Simulation summary

When tricarbonyl(trimethylenemethane)ruthenium adsorbed on a full inhibitor layer of acetic acid (bound by AcOH + OH* → C2H3O2* + H2O; 0.7 per nm²) on SiOCH model surface of methylated a-SiO$_2$ (2.8 Si-CH$_3$/nm², 1.4 OH/nm²) (1.45 nm² cell, gas at 10 Pa) is calculated with transition-state theory on optB88-vdW//r²SCAN+rVV10 (remark: not checked against measurements; one patch of a glass that a learned potential made; the slab may have a lower form; with estimated vibrations), the log10 of the equilibrium fractional coverage by the intact molecule at 250 °C, ignoring reactions is -8.0.